r2SCAN+U gives Sr4MgV3O13 (P-1) a computed band gap of 1.91 eV.

HSE06 hybrid DFT predicts that CuZn14Ga4Al5V8N32 (P1, #1) has a computed band gap of 2.61 eV.

HSE06 hybrid DFT predicts that Ba2NdSbO6 (R-3, #148) (remark: 4f levels left out) has a computed band gap of 5.73 eV.

HSE06 hybrid DFT gives CuHgBeInTe4 (I-4) a computed band gap of 1.43 eV.

HSE06 hybrid DFT gives EuY7Si7O24(PO4) (P1) a computed band gap of 2.37 eV.

DD-r2SCANH with spin-orbit coupling predicts that ThTiO4 (I41/a, #88) has a computed band gap of 6.09 eV.

HSE06 hybrid DFT gives Na2ZnSi5 (I-42d, #122) a computed band gap of 0.84 eV.

HSE06 hybrid DFT predicts that Rb2CdO2 (P21/c, #14) has a computed band gap of 2.44 eV.

r2SCAN meta-GGA predicts that Mo3GaSi5 (P3221, #154) has a computed band gap of 0.00 eV.

HSE06 hybrid DFT gives Bi16MoSb15Te48 (Cm, #8) a computed band gap of 0.63 eV.

HSE06 hybrid DFT gives samarium digermanate (P41212, #92) (remark: 4f levels left out) a computed band gap of 5.64 eV.

HSE06 hybrid DFT predicts that NbAsO4 (Pnma, #62) has a computed band gap of 3.65 eV.

HSE06 hybrid DFT predicts that BiGaF8 (C2/m, #12) has a computed band gap of 4.85 eV.

HSE06 hybrid DFT gives Na2MgSnSi4O12 (C2) a computed band gap of 5.65 eV.

r2SCAN meta-GGA gives AcRhSi3 (I4mm, #107) a computed band gap of 0.00 eV.

HSE06 hybrid DFT gives SrCa3O4 (Cmmm, #65) a computed band gap of 5.06 eV.